Task: estimate the PET-OMat-S (machine-learned potential) result for trigonal Ta3MoN2 (space group #156).
Answer: elastic constant C44 40.45 GPa, νH 0.380, longitudinal wave speed cL in a polycrystal 4.929 km s⁻¹, polycrystalline transverse sound velocity 2.169 km s⁻¹ and Debye characteristic temperature from elastic data 307.9 K